With rev-vdW-DF2, we obtain for TaCl adsorbed on Si-terminated TaSi2(10-12) precovered with 15.7 Si per nm² (1.53 nm² cell) (remark: an adsorbed state may be short-lived; the layer has a lower arrangement that the search missed; the layer is metastable) a nearest surface Si distance from adsorbate Ta of 2.52 Å, a shortest Ta(adsorbate)–Ta(surface) bond length of 3.29 Å and a tantalum–chlorine bond length in the adsorbate of 2.35 Å.